Al$_{4}$Ir$_{5}$Mo (101) (space group No. 123), slab thickness = 11.4 Å by BEEF-vdW → work function φ 4.26 eV
Mn2FeCo5B4 (space group Cm) by PBEsol → N(E) within ~0.4 eV of E$_{F}$ 0.908 states/eV per atom, spin polarization P close to the Fermi level -16.26 %, maximum local spin moment 2.015 μB
Al$_{3}$AgTi$_{2}$ (11$\bar{2}$0) (space group No. 156), slab thickness = 5.8 Å by HSE12s → work function φ 3.83 eV
BiInTi$_{6}$ (space group No. 38), neutral Ti vacancy defect (VTi) (site 3 of 4), supercell of 32 atoms by HISS → N(E) within ~0.4 eV of E$_{F}$ 0.716 states/eV per atom
Zn$_{2}$CuTa (110) (space group No. 99), slab thickness = 7.9 Å by r²SCAN → N(E) within ~0.2 eV of E$_{F}$ 0.498 states/eV per atom
alpha-Sn (space group Fd-3m), Hf substituting for Sn, 1 in 32 by OFR2 → N(E) within ~0.4 eV of E$_{F}$ 0.104 states/eV per atom
VGeO$_{4}$ (space group No. 109) by r²SCAN → ΔE$_{f}$ -2.26 eV per atom
ZnAl2SnN4 (space group Pm), neutral Sn vacancy, 32-atom cell by r2SCAN+D3(BJ)-ATM → net spin magnetisation per cell 4 μB, maximum local spin moment 0.880 μB